According to r²SCAN+rVV10 and r²SCAN, Bi1 In1 S5 Sn2 (Cmc21) has a frequency of the strongest IR mode of 107 cm⁻¹, an intensity of the strongest infrared line of 1947 km/mol, a total IR intensity of 6322 km/mol and a highest longitudinal-optic (LO) polar mode frequency of 349 cm⁻¹. At the DFT-r2SCAN level, L12 Ni3Ge shows an average linear thermal expansion coefficient at room temperature of 12.3 ×10⁻⁶ K⁻¹, a mean αL (300–1000 K) of 13.0 ×10⁻⁶ K⁻¹, an αL (full QHA, 300 K) of 13.2 ×10⁻⁶ K⁻¹, an electronic thermal expansion coefficient αel of 0.1 ×10⁻⁶ K⁻¹, a Grüneisen parameter γ at room temperature of 2.19 and a thermal pressure slope αV·KT at room temperature of 7.7 MPa/K. At the r²SCAN + SOC level, ordered Sb2Se2.625S0.375 (P-1) (remark: The undoped crystal's own electrons and holes change the coefficient by 10 μV/K or more up to 10¹⁸ per cm³ at 900 K, and the second set's often at heavier doping and lower temperature too. Those values hang on the gap, and on giving electrons and holes the same relaxation time. r2SCAN usually makes a gap too narrow) shows a Seebeck coefficient S (undoped, DOS scattering, 600 K) of -775 uV/K and a Seebeck coefficient S (undoped, DOS scattering, 900 K) of -539 uV/K. According to DFT-r2SCAN, Cu2ScGaO4 (P-3m1) (at 600 K) has a heat-carrier mean free path (median) of 22 nm, a median heat-carrier speed of 3.8 km s⁻¹ and a median phonon lifetime (heat-carrying modes) of 5.2 ps. According to HSE06 + SOC, Cu2 Hg1 Sn1 Te4 (I-42m) has an a-axis electrical conductivity per relaxation time σ/τ of the undoped material at room temperature of 0.030 ×10¹⁸ per Ω m s, an a-axis electrical conductivity per relaxation time σ/τ of the undoped material at 600 K of 0.54 ×10¹⁸ per Ω m s, an a-axis electrical conductivity per relaxation time σ/τ of the undoped material at 900 K of 1.9 ×10¹⁸ per Ω m s, a ratio of c-axis electrical conductivity to relaxation time at room temperature without doping of 0.033 ×10¹⁸ per Ω m s, a ratio of c-axis electrical conductivity to relaxation time at 600 K without doping of 0.55 ×10¹⁸ per Ω m s and a ratio of c-axis electrical conductivity to relaxation time at 900 K without doping of 1.8 ×10¹⁸ per Ω m s. At the DFT-r2SCAN level, Bi1 Mg2 O6 P1 (Pnma) (temperature: 300 K) shows a phonon thermal conductivity of 3.8 W/m·K, a phonon thermal conductivity of the isotopically pure crystal of 3.8 W/m·K, a lattice thermal conductivity at a grain size of 100 nm of 2.9 W/m·K, a thermal diffusivity of the lattice of 1.6 mm²/s, a ρc_v of 2.38 MJ/(m³ K) and a heat-capacity-weighted anharmonic linewidth-to-frequency ratio in percent of 2.6. According to DFT-r2SCAN, BaMg2V2O8 (I41/acd) (at 600 K) has a κ_lat (a axis) of 1.6 W/m·K, a κL,b of 1.6 W/m·K and a κL,c of 2.6 W/m·K. At the HSE06 + SOC level, electron carriers in Mg3 Nb6 O11 (P-3m1) shows a thermoelectric power (TEP) at room temperature with doping of 1e+18 per cubic centimetre of -620 uV/K, a thermoelectric power (TEP) at room temperature with doping of 1e+19 per cubic centimetre of -422 uV/K, a thermoelectric power (TEP) at room temperature with doping of 1e+20 per cubic centimetre of -232 uV/K and a thermoelectric power (TEP) at room temperature with doping of 1e+21 per cubic centimetre of -73 uV/K. According to DFT-r2SCAN, K3ErV2O8 (P-3m1) (remark: without LO-TO splitting) has a highest Γ-point phonon frequency of 967 cm⁻¹. According to DFT-HSE06, Br1 Cd1 S2 Sb1 (C2/m) has a high-frequency relative permittivity of 6.88, a refractive index (RI) of 2.62, a n_max − n_min of 0.538, a reflectance R (hν < Eg) of 0.201 and an electronic polarizability αe of 20.0 Å³ per formula unit. At the r²SCAN+rVV10 level, Cs1 Te3 Tm1 Zn1 (Cmcm) shows a cv at 298 K of 0.195 kJ/(kg K). At the HSE06 + SOC level, 3R-molybdenum ditelluride shows an intrinsic S at 600 K of -293 uV/K and an intrinsic S at 900 K of -194 uV/K.